Calculations on a two-dimensional structure of Sb₂SeTe₂ in R3m, rhombohedral (2 layers thick) with PBE+D3(BJ) yield a cleavage energy Ecl of 0.5 J/m2.
With PBEsol, we obtain for a (111) film of Ag3In (about 10 Å thick, with Li for the outermost Ag) a calculated electronic band gap of 0.0 eV.
With PBEsol, we obtain for the (10-10) surface of wurtzite ZnO in P63mc (5.6 Å film) an average nearest-neighbor distance of 1.875 Å, a slab thickness d between the centres of the outermost atoms of 3.844 Å and a closest atom–atom distance of 1.852 Å.
With PBE+D3(BJ), we obtain for ordered Hf₀.₅Zr₀.₅SSe in Cm, monoclinic an atomic volume of 23 Å^3/atom.